r2SCAN predicts that Ca substituting for La in La2RuNi3 [R-3m] (1 in 8) has a substitution energy of 0.6 eV.

PBEsol gives Ta at the Po position (Ta_Po) in Cs2 I6 Po1 [Fm-3m] (site fraction 1/4) a substitution energy of -0.6 eV.